Simulation summary

Na2Sb2S3Te (space group Cm) | LDA | atomic volume: 24 A^3/atom
Al3Ga3As2Sb4 (space group Pm, No. 6), 1/1 superlattice | PET-OMat-S (machine-learned potential) | atomic volume: 28 A^3/atom
TiCoPtCu (space group Pmmm, No. 47) | SevenNet-l3i5 (machine-learned potential) | atomic volume: 13 A^3/atom
Cd4S2TeSe (space group Pm, No. 6), 2/2 superlattice | GGA-PBEsol | atomic volume: 28 A^3/atom